First-principles data

With hybrid DFT (HSE06), we obtain for the (001) surface of ZrTiN (C2/m) (9.9 Å film) (remark: doubtful: it includes the strain energy of another functional's geometry) a surface energy of 1.85 J/m².